Computed values

1. gas-phase ion-pair formation e⁻ + SiMe(NC4H8) → Si(NC4H8)⁺ + CH3⁻ + e⁻, ligand: pyrrolidino: r2SCAN-D4//ωB97X-D3(BJ) (remark: not checked against measurements) thermodynamic energy threshold E_thr at 0 K 9.38 eV
2. a-SiO2 after densification, one HCl molecule, at one cell's bottleneck, in a ring of 8 Si and 8 O atoms, centred 1.77 Å from the nearest atom of the undisturbed glass, closest contact H to O 1.71 Å: r2SCAN+rVV10 (remark: not checked against measurements; the glass is a bond-switching model; for the intact gas, which may also react with the glass) percolation barrier for permeation through the glass, measured from the free gas 1.98 eV, migration energy Em (deepest site to the peak of the lowest-barrier path across the glass) 2.25 eV, ZPE correction to the activation energy of permeation 0.08 eV
3. β-Si3N4(0001) with 6.0 NH2 and 6.0 NH per nm², gain peak (mostly the scissor of NH2 bonded to Si) in the infrared difference spectrum (after less before, reacting groups only, field normal to the surface, 20 cm-1 line width) of the step Mo(CO)6 → Mo(CO)5* + CO, 1.5 nm² cell: r2SCAN+rVV10 (remark: not checked against measurements; the product may have lower forms) integrated absorption intensity A gained per cell, as for one IR line of equal height 30 km/mol
4. a Ga dangling bond (backed by three N) near the interface of Si3N4 on the polar faces of GaN, 0.6 Å into the GaN from interface 1, the Ga face, (0001), of GaN against Si3N4, total charge 0, reaction: Ga-H + H′2 → Ga-H′ + HH′: HSE (remark: one path at one site in one model; the H2 is bound to the site; not checked against measurements) ΔEIS relative to a lone neutral passivated DB and H2 gas 0.89 eV, saddle-point energy measured from the neutral passivated site and a gas-phase H2 molecule at infinite separation 1.60 eV, E_final − [E(isolated neutral passivated site) + E(H2, gas)] 1.55 eV
5. clean, flat face-centered cubic Rh(211) surface, primitive surface cell: LAK + Boltzmann transport (remark: the same calculation in r2SCAN missed its lab check) 1 − p, with p the Fuchs specularity parameter (0 for specular reflection) 0.828, current-direction-averaged slope of film resistivity versus inverse thickness per surface, thick-film limit 4.84 μΩ cm nm, dρ/d(1/t) per surface in the thick-film limit, J ∥ [01-1] 4.06 μΩ cm nm, dρ/d(1/t) per surface in the thick-film limit, J ∥ [1-1-1] 5.63 μΩ cm nm, 1 - p, unrelaxed (0 for a specular surface) 0.807, Δρ·d per surface, thick-film limit, p = 0 5.85 μΩ cm nm
6. isolated system of one neutral fluorine atom and one neutral chlorine atom, lowest electronic state found, relative to the separate atoms: scalar-relativistic Hartree-Fock (remark: not checked against measurements) interatomic potential at 0.35 Å 1009.3 eV, interatomic potential at 0.4 Å 731.9 eV, interatomic potential at 0.45 Å 550.8 eV, interatomic potential at 0.5 Å 425.7 eV, interatomic potential at 0.6 Å 246.1 eV, interatomic potential at 0.7 Å 136.1 eV
7. perovskite BaTiO3 with 5 Zr for Ti in 8 formula units, one quasi-random cell, stress-free, space group Amm2: HSE06 on r2SCAN+rVV10 geometries (remark: not checked against measurements; functionals give different space groups) calculated band gap Eg 4.24 eV
8. isolated system of one neutral copper atom and one neutral arsenic atom, lowest electronic state found, spin-unrestricted: scalar-relativistic ωB97M-V (remark: unlike r2SCAN's) net number of unpaired electrons at 0.45 Å 2
9. P21/c HfO2 with 6.25% of the cations replaced by Bi, charge-balanced by O vacancies at 1.56% site concentration, stress-free, one quasi-random Hf30Bi2O63 cell: r²SCAN (remark: not checked against measurements) mean high-frequency relative permittivity 4.65
10. Si0.5Ge0.5(100)-(2×1):Cl (1 Cl per dimer atom), reaction SiHCl3 → SiHCl2* + Cl* (opening one of the surface's Si-Ge bonds), 1.22 nm² cell, gas at 10 Pa: transition-state theory on ωB97M-V//r2SCAN+rVV10 (remark: r2SCAN+rVV10 missed its lab check on sticking probabilities; a lower path may exist; one random arrangement of the alloy; the product can fall back, so it assumes a further step that takes 1 s; with estimated vibrations) log10 of the net turnover frequency in s⁻¹ at 150 °C, neglecting competing reactions -29.6, log10 of the net turnover frequency in s⁻¹ at 250 °C, neglecting competing reactions -24.6, log10 of the net turnover frequency in s⁻¹ at 350 °C, neglecting competing reactions -22.6, log10 of the net turnover frequency in s⁻¹ at 450 °C, neglecting competing reactions -21.3
11. Ga2O3 in the amorphous phase, Ga atom (bonded to 4 O; 3.48 Å from the defect) at interstitial H (charge -1; as a hydroxyl; nearest metals Ga at 2.5 Å, Ga at 2.5 Å, Ga at 2.6 Å, Ga at 2.7 Å and Ga at 2.7 Å): LAK on r2SCAN geometries (remark: such values missed their lab check; a learned potential made the glass; metals trap two of the electrons, and in HSE06 such forms are almost never as stable as charge +1; includes a lasting rearrangement of the glass) ⁷¹Ga NMR quadrupolar coupling parameter C_Q -23.1 MHz
12. fluorinated wurtzite ZnO(0001), with 5.6 bridging F per nm², surface Zn atom (bonded to 3 O and F; 1.3 Å below the surface's top heavy atom; one of 6 alike): r2SCAN ΔSCF on r2SCAN+rVV10 geometries (remark: its lab check passed, but had no case like this; the slab has an unscreened polarization field; the slab's own field lowers the top's lines by roughly 0.2 eV against the substrate's) zinc 2p3/2 core-electron binding energy shift (ΔCEBE) from the same level in the substrate 0.32 eV, initial-state Zn 2p3/2 chemical shift referenced to the substrate signal 0.02 eV
13. diamond-cubic Ge (Fd-3m), Ir on Ge's site, net spin 0 μB at charge +1 and 1 μB at charge 0: HISS (remark: this method missed its lab check) (+1/0) defect level above the top of the valence band 0.38 eV, (+1/0) defect level below the bottom of the conduction band 0.68 eV
14. P21/c ZrO2 with 3.12% of the cations replaced by Sr, charge-balanced by O vacancies at 1.56% site concentration, clamped to the polar phase's (111) plane at +3% biaxial strain, in its own lowest orientation, one quasi-random Zr31SrO63 cell: HSE06 on r2SCAN+rVV10 geometries (remark: not checked against measurements) energy difference from the polar Pca2_1 film, E − E_film(Pca2_1) -42.3 meV per formula unit
15. amorphous HfO2 between TiN(001) electrodes, Ti atom (bonded to 1 O at 1.89 Å and 5 N at 2.05 to 2.16 Å; bonded to the added O; in the electrode's outer plane) at interstitial O (1.7 Å into the amorphous HfO2 from the electrode's outer plane) in a stack: r2SCAN ΔSCF (remark: atoms' shifts narrowly missed their lab check; one small model of the interface; the stack has a lower, rebuilt form; includes a wider rearrangement of the stack; atoms move off their sites) titanium 2p3/2 photoelectron binding energy Eb below the Fermi level, calibrated to one experimental reference line 455.34 eV, Ti 2p binding energy shift with respect to the average peak position within the electrode without the defect 0.16 eV
16. SiClCH3(a) → SiCH3(a) + Cl(a) on the Si-terminated (111) face of NiSi2: r2SCAN+rVV10//rev-vdW-DF2 (remark: not checked against measurements) reaction energy relative to isolated adsorbed species, without coadsorbate interactions -0.33 eV
17. interstitial H in amorphous In-Ga oxide (In:Ga = 3:1): r²SCAN (remark: a learned potential made the glass; not checked against measurements; the RPA puts such levels lower in energy) standard deviation σ over samples of the transition energy level ε(+1/-1), based on the energetically preferred site of each charge state, with q = -1 limited to hydride geometries 0.12 eV
18. interstitial O at the coincidence interface of NiAl(110) with bcc Ta(110), one solute atom per 0.70 nm², matched at 2:3 surface cells, rotated by 0°, Ta strained by 0.1% and 0.1%: RPBE (remark: the same calculation in r2SCAN missed its lab check; an idealized interface, with no sites tried inside the Ta; the conductor would break within itself first) ΔW_sep per solute atom (Rice-Wang), solute on the NiAl fracture surface, negative for embrittlement 0.90 eV
19. P-decorated Σ7(321)/[-111] STGB in bcc-Mo, 1.08 solute atoms per nm²: r²SCAN (remark: this method missed its lab check) solute segregation energy from its most stable site in bulk Mo to the most favourable segregation site (negative for exothermic segregation) -1.67 eV
20. aqueous cleavage of the Si-Si bond of SiH(OSiH3)2-SiH3 (a cluster model of silicon's native oxide) by F⁻, 3 further explicit waters, etchant at 1 mol/L, associative path: ωB97M-V/SMD//B3LYP-D4 (remark: this method missed its lab check; no saddle was found, so a constrained structure stands in for it) relative Gibbs energy of TS2 (Si-Si cleavage, 25 °C, separated reactants = 0) 46.2 kJ mol⁻¹
21. NiAl (nickel monoaluminide) (Pm-3m), [011]-oriented step edge on the aluminum-terminated (100) face, unreconstructed, one layer high, from the vicinal (2 -1 1) surface with terraces 4.0 Å wide, lowest-energy edge termination in PBEsol at midway chemical potentials, whose least coordinated atom is Al with 6 neighbours, stoichiometric: RPBE on rescaled PBEsol geometries (remark: rough, as it depends on the slab's thickness; such dipoles came out smaller than the few measured ones) step dipole moment per repeat unit (positive when it reduces the work function) -0.035 D
22. dissociative electron attachment to gas-phase In(OSiH3) giving SiH3O⁻ and In: ωB97M-V//ωB97X-D3(BJ) (remark: not checked against measurements) thermodynamic energy threshold E_thr at 0 K 1.21 eV
23. HfB2 (hafnium diboride) (P6/mmm), vacancy-mediated migration of Ru, on Hf's site, paired with a vacancy of Hf, rich limits set by the pure elements or spontaneous vacancies, ignoring other compounds: PBEsol on r2SCAN geometries (remark: the same calculation in r2SCAN missed its lab check; may not be converged with the cell's size; a lower path may be missing; diffusion in real samples may be far faster) Ea for diffusion, equilibrium cv, Hf-rich 10.13 eV, Ea for diffusion, equilibrium cv, B-rich 6.90 eV
24. gas-phase ion-pair formation e⁻ + SiMeF3 → SiMeF2⁺ + F⁻ + e⁻: r2SCAN-D4//ωB97X-D3(BJ) (remark: not checked against measurements) thermodynamic energy threshold E_thr at 0 K 11.38 eV
25. reaction N2* → 2 N* on Si-terminated HfSi(210) (axes b < c < a): rev-vdW-DF2 (remark: this method missed its lab check) activation energy (Ea) relative to the adsorbed reactant state 0.74 eV, transition-state level on the energy profile, with the gas-phase reactant as zero 0.02 eV
26. N-substituted anatase TiO2 with 2 of the O atoms replaced and 1 removed in every 8 formula units, lowest arrangement found, stress-free, space group C2/m, the ideal anatase cell's axes a ≤ b: r2SCAN+rVV10 (remark: this method missed its lab check) soft-mode frequency (E ∥ a) 288 cm^-1, b-axis soft-mode frequency 53 cm^-1, soft-mode frequency along the c axis 341 cm^-1, relative weight of the soft mode in the phonon part of the permittivity (E ∥ a) 0.46, relative contribution of the soft mode to the lattice dielectric constant along b 0.21, fraction of the c-axis ionic permittivity due to the soft mode 0.37
27. one iridium atom on a suspended hexagonal BN single layer with a four-atom nanopore centred on a missing B site, its three neighbours also missing, where it lands, in a periodic sheet of 68 atoms: r2SCAN+rVV10 HOMO energy relative to the vacuum level on the atom's side -5.19 eV, E_LUMO vs. vacuum level on the side with the atom -4.18 eV
28. InGaZnO4 (IGZO) (P2/m), (N_O + V_O) complex, Ga and Zn ordered in rows, charge -1, C1 symmetry, local vibrational mode: the only one, mainly a stretch of Ga-N: HSE06 at r2SCAN's lattice (remark: its lab check passed, but had no case like this) harmonic wavenumber 759 cm^-1
29. amorphous MoO3 with 4.1 OH/nm² (model of the native oxide on Mo), Hf(NO3)4 adsorbed, 1.46 nm² cell, gas at 10 Pa: transition-state theory on r2SCAN+rVV10 (remark: not checked against measurements; one patch of a glass that a learned potential made) log10 of the equilibrium fractional coverage by the intact molecule at 250 °C, ignoring reactions -4.5
30. gas-phase ion-pair formation e⁻ + Zn(SiMe3) → Zn⁺ + SiMe3⁻ + e⁻: ωB97M-V//ωB97X-D3(BJ) (remark: not checked against measurements) thermodynamic energy threshold E_thr at 0 K 9.11 eV
31. ZrO2 in the tetragonal P42/nmc phase with 6.25% aluminum and 6.25% tantalum substitution on the cation sublattice, clamped to the polar phase's (001) plane at +2% biaxial strain, in its own lowest orientation, one quasi-random Zr28Al2Ta2O64 cell: r2SCAN+rVV10 (remark: not checked against measurements; the tetragonal cell is distorted, and is tetragonal only on average) mean high-frequency relative permittivity 4.89
32. SiCl2OCH3 adsorbed on Si-terminated TaSi2(10-12): rev-vdW-DF2 net Bader charge of the adsorbate -0.66 e, ΔΦ_ads at an area of 1.53 nm² per adsorbate -0.17 eV, maximum harmonic vibrational wavenumber of the adsorbate 3066 cm^-1